First-principles data

We ran SG4 on La3Al2Ga2 (Immm) and found that its formation energy is -0.5 eV per atom.

When a (110)-oriented surface of chalcopyrite GaAlAs2 (18.0 Å film) is calculated with HISS+SOC, the calculated band gap is 1.8 eV.

When the (110) surface of Ti5Mn4Cu (P4/mmm) (4.2 Å film) is calculated with PBEsol, the surface energy is 2.4 J/m².

When Cu2InSi (P21/m) is calculated with MACE-MPA-0 (machine-learned potential), the lowest optical phonon at the zone centre (negative if imaginary) is 57.30 cm⁻¹.